bare Ru(0001), reaction HfCl4 → HfCl3* + Cl* at a full inhibitor layer of 3-hexyne (bound by hexyne → C6H9* + ½ H2; 3.2 per nm²), 1.57 nm² cell / r2SCAN+rVV10 (remark: an unconfirmed saddle) / reacting Hf-Cl distance at the transition state 3.20 Å / reacting Cl-Ru distance at the transition state 2.95 Å
clean W(110), reaction HfCl4 → HfCl3* + Cl* at a full inhibitor layer of 3-hexyne (bound by hexyne → C6H9* + ½ H2; 3.4 per nm²), in-plane cell area 1.48 nm² / r2SCAN+rVV10 / reacting Hf-Cl distance at the transition state 3.20 Å / reacting Cl-W distance at the transition state 2.49 Å
bare Co(0001), reaction HfCl4 → HfCl3* + Cl* at a full inhibitor layer of bis(dimethylamino)dimethylsilane (bound by SiMe2(NMe2)2 → SiC6H17N2* + ½ H2; 0.7 per nm²), 1.47 nm² cell / r2SCAN+rVV10 / reacting Hf-Cl distance at the transition state 3.74 Å / reacting Cl-Co distance at the transition state 3.02 Å